Simulation summary

thermal ALD of Ru on Ru(0001) from Ru(Me-amd)2(CO)2, then NH3, doses: 10 Pa for 2 s then 100 Pa for 10 s, with 5 s purges, Me-amd: N,N'-dimethylacetamidinate | a mean-field microkinetic model on r2SCAN+rVV10//rev-vdW-DF2 (worse than guessing on published processes) (remark: this model missed its lab check; the model has no sink for the precursor's carbon, so any that stays limits growth; self-limited growth) | net per-cycle Ru growth at 400 °C 3.8 atoms/nm²